Calculated properties

gaseous Si3H8, name: trisilane by r2SCAN-D4//ωB97X-D3(BJ) (remark: not checked against measurements; the ion is at best metastable) → adiabatic electron affinity 0.06 eV, anion vertical detachment energy 0.99 eV
otherwise hydrogen-covered silicon (110) surface, reaction SiH2CH3* → SiH* + CH4(g) (elimination from an adsorbed fragment; the group's CH3 leaves with one of its own H atoms) at two bonded surface atoms (Ge-SiH2CH3 and Ge-H), surface supercell of 1.25 nm² by transition-state theory on RPBE//r2SCAN+rVV10 (remark: not checked against measurements) → log10(k/s⁻¹) from the start of the reaction path at 400 °C -5.8, log10(k/s⁻¹) from the start of the reaction path at 600 °C -1.3, log10(k/s⁻¹) from the start of the reaction path at 800 °C 1.5, log10(k/s⁻¹) from the start of the reaction path at 1000 °C 3.4
bare Ru(0001), reaction HfCp(NMe2)3 → Hf(C5H5)(NMe2)2* + NMe2* (HfCp(NMe2)3 = (cyclopentadienyl)tris(dimethylamido)hafnium) at a full inhibitor layer of butylamine (bound by BuNH2 → C4H10N* + ½ H2; 2.5 per nm²), 1.57 nm² cell by r2SCAN+rVV10 (remark: an unconfirmed saddle; the inhibitors move aside, over an unknown barrier) → Bader charge of the reacting Ru atom at the transition state 0.09 e, Bader charge of the reacting Hf atom at the transition state 2.35 e, Bader charge of the reacting N atom at the transition state -1.09 e
diamond cubic silicon (Fd-3m, No. 227), Sn(Si)–N(i) center, charge 0, spin 1/2, about Cs symmetry, nucleus: Sn with 4 Si at 2.55 to 2.64 Å, part of the defect, 3.22 Å from the atom with the most spin by r2SCAN on HSE06 geometries (remark: sensitive to the k-mesh; the isotropic part lacks core polarization) → Fermi contact term of the ¹¹⁹Sn hyperfine interaction -641 MHz, axial hyperfine parameter b(¹¹⁹Sn) in A∥ = a + 2b 32.1 MHz